First-principles data

According to r2SCAN+rVV10, the band of the bend of CH bonded to two C and Ru (the 5th highest in wavenumber of 6 such; 2 modes per cell) at the reacting site after the step Si-H* + RuCp2 → Si-Ru(C5H5)* + CpH on Si(100)-(2×1)-H phase with all dimers doubly occupied as H–Si–Si–H (1.2 nm² surface cell) (remark: the product may have lower forms) has an intensity-weighted band center in the harmonic approximation of 913 cm⁻¹. According to r2SCAN+rVV10, the band of the rock of CH3 bonded to Si (the 3rd highest in wavenumber of 3 such; one mode per cell) at the reacting site after the step O-H* + SiMe3Cl → O-SiMe3* + HCl on hydroxyl-covered (0001) face of alpha-Al$_2$O$_3$ with 15.3 bridged OH groups/nm² (1.4 nm² surface cell) (remark: such values missed their lab check in r2SCAN+rVV10; the product may have lower forms) has a harmonic vibrational frequency of 663 cm⁻¹ and a harmonic frequency with H replaced by D of 499 cm⁻¹. At the rev-vdW-DF2 level, the band of the Si-O stretch of OH bonded to Si (mixed with the motion of the slab's own bonds; the higher in wavenumber of 2 such; one mode per cell) at the reacting site before the step O-H* + SiHCl3 → O-SiHCl2* + HCl on amorphous SiO2 with 4.1 OH per nm² (1.5 nm² cell) (remark: such values missed their lab check in r2SCAN+rVV10; one small patch, and a learned potential made the glass) shows a harmonic vibrational frequency of 933 cm⁻¹. At the HSE06 at r2SCAN's lattice level, the N interstitial (N$_\text{i}$) in monoclinic gallium(III) oxide (charge 0, at a 3-fold site of O, C1 symmetry, local vibrational mode: the only one, mainly a stretch of O-N) (remark: its lab check passed, but had no case like this) shows a harmonic frequency of 1339 cm⁻¹. According to PBEsol at r2SCAN's lattice, the Ti–C complex (Ti$_\text{Si}$–C$_\text{i}$) in 4H-silicon carbide in P6$_3$mc, hexagonal (4H polytype, charge -2, Cs symmetry, local vibrational mode: the 2nd highest of 2, mainly a stretch of Si-C) has a harmonic frequency of 1016 cm⁻¹. At the rev-vdW-DF2 level, the band of the antisymmetric Si-N stretch of NH bonded to two Si (mixed with the bend of NH bonded to two Si; motion of the slab's own bonds; 9 modes per cell) on β-Si3N4(0001) with 6.0 Cl and 6.0 NH per nm² (1.5 nm² surface cell) (remark: such values missed their lab check in r2SCAN+rVV10) shows an intensity-weighted band center in the harmonic approximation of 942 cm⁻¹. According to RPBE at r2SCAN's lattice, the C–In complex (CO–InHf) in monoclinic hafnia (charge +3, at a 3-fold site of O, C1 symmetry, local vibrational mode: the highest of 3) (remark: its lab check passed, but had no case like this; the structure may be metastable in r2SCAN) has a harmonic frequency of 1008 cm⁻¹. At the PBEsol level, the band of the Ge-H stretch of GeH bonded to three Ge (4 modes per cell) on fully passivated Ge(100)-2×1 with one OH on each dimer atom along one side of the row and one H on each along the other (1.3 nm² surface cell) shows an intensity-weighted band center in the harmonic approximation of 2009 cm⁻¹.